Simulation summary

Calculations on the band of the bend of OH bonded to Al (2 modes per cell) at the reacting site after the step O-H* + HfCl4 → O-HfCl3* + HCl on saturated AlN(10-10) with one Al–OH bond per topmost Al and one N–H bond per topmost N (simulation cell of 0.9 nm²) with r2SCAN+rVV10 (remark: the product may have lower forms) yield a harmonic wavenumber (intensity-weighted mean) of 691 cm-1.
Calculations on O-site N in hexagonal lanthanum sesquioxide (charge +4, at a 4-fold site of O, C1 but nearly Cs symmetry, local vibrational mode: the 2nd highest of 3, an asymmetric O-N-O stretch) with RPBE at r2SCAN's lattice (remark: its lab check passed, but had no case like this) yield a harmonic wavenumber of 846 cm-1.
With r2SCAN+rVV10, we obtain for the band of the symmetric Mo-O stretch of O bonded to Mo (one mode per cell) at the reacting site after the step N-H* + MoO2Cl2 → N-MoO2Cl* + HCl on TiN(111) (1 ML NH on the next-layer N sites) (simulation cell of 0.9 nm²) (remark: such values missed their lab check in r2SCAN+rVV10; an idealized termination; the product may have lower forms) a harmonic wavenumber of 960 cm-1 and a harmonic wavenumber with D in place of H of 959 cm-1.
With rev-vdW-DF2, we obtain for the band of the bend of OH bonded to Sn (mixed with the Si-O stretch of OH bonded to Si; motion of the slab's own bonds; the higher in wavenumber of 2 such; one mode per cell) at the reacting site before the step Sn-O-H* + HfCl4 → Sn-O-HfCl3* + HCl (earlier: SnCl4 binds at O-H and loses Cl as HCl, then H2O replaces the grafted group's Cl with OH, releasing HCl (three times)) on alpha-cristobalite SiO2 (101) surface carrying 4.9 × 10¹⁴ single silanols/cm² (simulation cell of 1.6 nm²) (remark: such values missed their lab check in r2SCAN+rVV10) a harmonic wavenumber of 967 cm-1.
Calculations on the band of the up-and-down vibration of H bonded to three Ru (the higher in wavenumber of 2 such; 3 modes per cell) at the reacting site after the step SiH2* → SiH* + H* (earlier: SiH4 dissociates at its bond to H, then the fragment gives H to the face) on uncovered (0001) face of ruthenium (simulation cell of 1.0 nm²) with DFT-PBEsol (remark: such values missed their lab check in r2SCAN+rVV10; one H had left the Si atom beforehand, which the equation doesn't show; the product may have lower forms) yield a harmonic wavenumber (intensity-weighted mean) of 1215 cm-1.
With DFT-PBEsol, we obtain for the band of the antisymmetric N-C stretch of CH3 bonded to N (mixed with the rock of CH3 bonded to N; the lower in wavenumber of 2 such; 3 modes per cell) at the reacting site after the step Hf(NMe2)4 → Hf(NMe2)3* + NMe2* on uncovered (111) face of iridium (simulation cell of 1.0 nm²) (remark: such values missed their lab check in r2SCAN+rVV10; the product may have lower forms) a harmonic wavenumber (intensity-weighted mean) of 1001 cm-1.
Calculations on C on O's site next to La on Zr's site in monoclinic ZrO2 (space group P21/c) (charge +3, at a 3-fold site of O, C1 symmetry, local vibrational mode: the 2nd highest of 3, an asymmetric O-C-O stretch) with PBEsol at r2SCAN's lattice (remark: its lab check passed, but had no case like this; the structure may be metastable in r2SCAN) yield a harmonic wavenumber of 1207 cm-1.
With r2SCAN+rVV10, we obtain for a gain peak (mostly the symmetric C-H stretch of CH3 bonded to N) in the infrared difference spectrum (after less before, reacting groups only, field normal to the surface, 20 cm-1 line width) of the step HfCp(NMe2)3 → Hf(C5H5)(NMe2)2* + NMe2* on pristine Si(100) in the p(2×2) asymmetric-dimer structure (simulation cell of 1.2 nm²) (remark: the product may have lower forms) a harmonic wavenumber of 2942 cm-1.
Calculations on a Ge–N defect pair (Ge_In–N_O) in bixbyite diindium trioxide (charge +3, C1 symmetry, local vibrational mode: the highest of 2, mainly a stretch of O-N) with HSE06 at r2SCAN's lattice (remark: its lab check passed, but had no case like this) yield a harmonic wavenumber of 1175 cm-1.
With PBEsol at r2SCAN's lattice, we obtain for an Al–Si defect pair (Al_Ge–Si_Ge) in α-quartz germanium(IV) oxide (space group P3_121) (charge -1, C1 symmetry, local vibrational mode: the highest of 11, mainly a stretch of O-Si) (remark: its lab check passed, but had no case like this) a harmonic wavenumber of 1065 cm-1.
With RPBE at r2SCAN's lattice, we obtain for an Al–vacancy defect pair (Al_Ga–V_Ga) in hexagonal gallium mononitride (charge -3, C1 symmetry, local vibrational mode: the highest of 5 found about its light atoms, mainly a stretch of N-Al) a harmonic wavenumber of 843 cm-1.
With DFT-PBEsol, we obtain for the band of the Hf-O stretch of OH bonded to Hf (mixed with the bend of OH bonded to Hf; 2 modes per cell) at the reacting site before the step O-H* + HfCl4 → O-HfCl3* + HCl on a-HfO2 with 6.7 surface OH sites per nm² (simulation cell of 1.2 nm²) (remark: such values missed their lab check in r2SCAN+rVV10; one small patch, and a learned potential made the glass) a harmonic wavenumber (intensity-weighted mean) of 554 cm-1.
Calculations on the band of the antisymmetric stretch of H bonded to Mo and Si (mixed with the symmetric stretch of H bonded to Mo and Si; 2 modes per cell) at the reacting site after the step SiH3(NiPr2) → SiH3* + NiPr2* on bare Mo(110) (1.1 nm² cell) with rev-vdW-DF2 (remark: such values missed their lab check in r2SCAN+rVV10; the product may have lower forms) yield a harmonic wavenumber (intensity-weighted mean) of 1004 cm-1.
Calculations on the band of the N-H stretch of hydrogen-bonded NH2 bonded to Hf and Si (the higher in wavenumber of 2 such; one mode per cell) at the reacting site after the step N-HfCl(NH2)2* + NH3 → N-Hf(NH2)3* + HCl (earlier: HfCl4 binds at N-H and loses Cl as HCl, then NH3 replaces the grafted group's Cl with NH2, releasing HCl (twice)) on β-Si3N4(0001) with surface densities of 6.0 nm⁻² for NH2 and 6.0 nm⁻² for NH (simulation cell of 1.5 nm²) with DFT-PBEsol (remark: such values missed their lab check in r2SCAN+rVV10; the product may have lower forms) yield a harmonic wavenumber of 3119 cm-1.
With DFT-PBEsol, we obtain for the band of the Ga-O stretch of O bonded to Ga and Mo (mixed with the Mo-O stretch of O bonded to Ga and Mo; one mode per cell) at the reacting site after the step O-H* + MoO2Cl2 → O-MoO2Cl* + HCl on a-InGaZnO4 with 6.9 surface OH sites per nm² (simulation cell of 1.2 nm²) (remark: such values missed their lab check in r2SCAN+rVV10; one small patch, and a learned potential made the glass; the product may have lower forms; less sure, as it couples to atoms that were held) a harmonic wavenumber of 478 cm-1.
Calculations on a Si–W defect pair (Si_Hf–W_Hf) in hafnium zirconate (HfZrO4) (space group Pc) (polar orthorhombic phase, Hf and Zr in alternate (001) planes, charge +2, C1 symmetry, local vibrational mode: the 2nd highest of 3 found about its light atoms, mainly a stretch of O-Si) with HSE06 at r2SCAN's lattice (remark: its lab check passed, but had no case like this) yield a harmonic wavenumber (96-site cell, one k-point) of 909 cm-1.
Calculations on the band of the antisymmetric C-H stretch of CH3 bonded to Si (mixed with the antisymmetric C-H stretch of CH3 bonded to N; 4 modes per cell) at the reacting site after the step SiMe2(NMe2)2 → SiMe2(NMe2)* + NMe2* on bare α-Al2O3(0001) (1.4 nm² cell) with rev-vdW-DF2 (remark: such values missed their lab check in r2SCAN+rVV10; other bonds also changed, which the equation doesn't show; the product may have lower forms) yield a harmonic wavenumber (intensity-weighted mean) of 3001 cm-1.
With DFT-r2SCAN, we obtain for Se-site P in 2H-tungsten(IV) selenide (2H polytype, at the measured lattice, charge -1, C3v symmetry, local vibrational mode: the highest of 2) a harmonic wavenumber of 386 cm-1.
With DFT-PBEsol, we obtain for a C–Sn defect pair (C_Ge–Sn_Ge) in diamond-cubic germanium (at the measured lattice, charge 0, C3v symmetry, local vibrational mode: the highest of 2, 2-fold degenerate) a harmonic wavenumber (64-site cell, one k-point) of 536 cm-1.
With DFT-r2SCAN, we obtain for a P–Sn defect pair (P_In–Sn_In) in cubic indium monophosphide (space group F-43m) (charge +1, Cs symmetry, local vibrational mode: the 3rd highest of 11, mostly of atoms other than the defect's P, in a phonon gap) (remark: its lab check passed, but had no case like this) a harmonic wavenumber of 284 cm-1 and a harmonic wavenumber (64-site cell, one k-point) of 284 cm-1.
With rev-vdW-DF2, we obtain for the band of the torsion of CH3 bonded to N (one mode per cell) at the reacting site after the step SiMe3(NMe2) → SiMe3* + NMe2* on bare (110) facet of GaAs (simulation cell of 1.4 nm²) (remark: the product may have lower forms) a harmonic wavenumber of 305 cm-1.
With RPBE at r2SCAN's lattice, we obtain for Si on Ga's site next to Ti on Ga's site in beta-Ga2O3 (space group C2/m) (charge +1, at a 4-fold site of Ga and a 6-fold site of Ga, Cs symmetry, local vibrational mode: the 2nd highest of 4, mainly a stretch of O-Si) (remark: its lab check passed, but had no case like this) a harmonic wavenumber of 879 cm-1.
Calculations on the band of the rock of CH3 bonded to N (mixed with the antisymmetric N-C stretch of CH3 bonded to N; the 4th highest in wavenumber of 4 such; one mode per cell) at the reacting site after the step SiMe3(NMe2) → SiMe3* + NMe2* on bare Cu(110) (1.1 nm² cell) with rev-vdW-DF2 (remark: such values missed their lab check in r2SCAN+rVV10; the product may have lower forms) yield a harmonic wavenumber of 1012 cm-1.
With HSE06 at r2SCAN's lattice, we obtain for a vacancy of O next to interstitial H in ZrSiO4 (space group I41/amd) (charge +1, Cs symmetry, local vibrational mode: the highest of 2, mainly a stretch of Si-H) (remark: the H fills the vacancy; rough, as the stretch pulls hard on its neighbours) a harmonic wavenumber of 2045 cm-1.